Simulation summary

In2O3 in the amorphous state, O atom (bonded to 3 In at 2.04 to 2.18 Å), pristine structure from quench run 1 by r²SCAN with semicore states (remark: such values missed their lab check; a learned potential made the glass) => nuclear quadrupole coupling constant C_Q of ¹⁷O 3.43 MHz
amorphous oxide with a metal composition of In:Ga:Zn = 5:1:3, O atom (bonded to 3 In and 1 Zn at 1.86 to 2.33 Å), pristine structure from quench run 3 by r²SCAN with semicore states (remark: such values missed their lab check; a learned potential made the glass; the sign means little, as η is near 1) => nuclear quadrupole coupling constant C_Q of ¹⁷O -1.43 MHz
amorphous Ga-Zn oxide (Ga:Zn = 2:1), O atom (bonded to 3 Ga; 3.28 Å from the defect) at an O vacancy (charge +2; the missing O was bonded to 3 Ga; nearest metals Ga at 2.0 Å, Ga at 2.2 Å, Ga at 2.4 Å, Zn at 3.1 Å and Ga at 3.1 Å) by HSE06 on r²SCAN geometries (remark: such values missed their lab check; a learned potential made the glass) => nuclear quadrupole coupling constant C_Q of ¹⁷O 4.93 MHz
amorphous indium gallium oxide with an atomic In:Ga ratio of 3:1, O atom (bonded to 4 In; 3.22 Å from the defect) at interstitial H (charge +1; as a hydroxyl; nearest metals In at 2.7 Å, In at 2.8 Å, In at 2.8 Å, Ga at 3.0 Å and In at 3.2 Å) by HSE06 on r²SCAN geometries (remark: such values missed their lab check; a learned potential made the glass; includes a lasting rearrangement of the glass) => nuclear quadrupole coupling constant C_Q of ¹⁷O 2.17 MHz